Calculated properties

crystal, system, functional, remark, stable charge state q at EF = EV (In0.5Ga0.5As) [e], stable charge q at the In0.5Ga0.5As conduction-band edge Fermi level position [e]
As dangling bond (backed by two Ga and one In) with O in place of the As near the interface of Al2O3 on In0.5Ga0.5As(110), "in In0.5Ga0.5As, 1.0 Å from interface 2 (lower (110) face of In0.5Ga0.5As, against Al2O3)", hybrid DFT (HSE06), one site in one model; shallow levels aren't counted; the defect moves or rebonds away from this site; a nearby site is lower; a lower state of another sort isn't counted; includes a wider rearrangement of the stack, 0.00, -2
Ga replacing As near the interface between pseudomorphic In0.5Ga0.5As and the InP(001) substrate, "1.0 Å into In0.5Ga0.5As from interface 1, local environment 1 Ga + 3 In", HISS, one site in one model; shallow levels aren't counted, 0.00, -1